compound & symmetry & system & method & remark & result \\
\hline
ordered Cd$_{0.2}$Hg$_{0.6}$Mg$_{0.2}$S & R3m & under 1.5 GPa pressure & PBEsol+D3(BJ) & - & calculated band gap 0.33 eV \\
ordered GeS$_{0.2}$Se$_{0.6}$Te$_{0.2}$ & I4mm & - & DFT-HSE06 & - & calculated band gap 0.53 eV \\
barium silver germanide (BaAg$_2$Ge$_3$) & P6/mmm & at the lattice parameters of BaAg$_2$Sn$_3$ & optB86b-vdW & - & density of states within about 0.2 eV of the Fermi level 0.469 states/eV per atom \\
Mg2Ir2Ga3 & C2/m & - & PET-OMat-S (machine-learned potential) & - & formation energy -0.45 eV/atom \\
CGa$_4$Cl$_6$O & R3m & under 1 GPa pressure & r2SCAN+D3(BJ) & doubtful & electron effective mass 1.31 m_e \\
MgLaIrGe2 & F222 & I-4m2 order & MACE-MPA-0 (machine-learned potential) & - & volume 19.8 Å³/atom \\
samarium copper germanide (SmCuGe) & Cmcm & - & DFT-PBEsol & - & density 7.913 g/cm³; mean distance to the nearest neighbour 2.659 Å; lattice constant a 4.205 Å; lattice constant b 7.305 Å; lattice constant c 7.830 Å; mean distance from the Cu site to its 3 nearest neighbours 2.431 Å \\
Hf3MoCo2Ge3 & Amm2 & - & rSCAN & - & calculated band gap 0.00 eV \\
RuAgF6 & R-3 & - & DFT-PBEsol & - & magnetic moment 0.38 μB/atom \\
TaGe & Fm-3m & - & TPSS & - & density of states within about 0.2 eV of the Fermi level 0.625 states/eV per atom; mean Fermi velocity 5.875 10⁵ m/s \\
titanium hafnium sulfide (TiHf$_2$S$_6$) & P$\bar{3}$1m & - & PET-OMat-S (machine-learned potential) & doubtful: it includes the strain energy of another functional's geometry & formation energy -1.47 eV/atom \\
intermetallic VRu$_2$Ga & Pm$\bar{3}$m & - & TPSS & doubtful: it includes the strain energy of another functional's geometry & energy relative to the Fm-3m order 42.57 meV/atom \\
Nb4Pd3PtSi8 & I-42m & - & PET-OMat-S (machine-learned potential) & - & shear modulus (Hill average) 66.47 GPa; Young's modulus (Hill average) 174.7 GPa; elastic constant C11 335.0 GPa; elastic constant C12 77.46 GPa; elastic constant C13 98.41 GPa; elastic constant C33 212.8 GPa \\
intermetallic Hf$_5$Ir$_4$Pd & P4/mmm & - & optPBE-vdW & - & density of states within about 0.2 eV of the Fermi level 0.829 states/eV per atom \\
Lu$_4$NO$_3$ & Pm$\bar{3}$m & at the lattice parameters of Sc$_4$NO$_3$ & r2SCAN+rVV10 & - & density of states within about 0.2 eV of the Fermi level 0.230 states/eV per atom \\
WCoSr$_2$O$_6$ & Fm-3m & - & DFT-r2SCAN & - & density 6.906 g/cm³; mean distance to the nearest neighbour 2.109 Å; lattice constant a 7.907 Å; mean distance from the Sr site to its 12 nearest neighbours 2.796 Å \\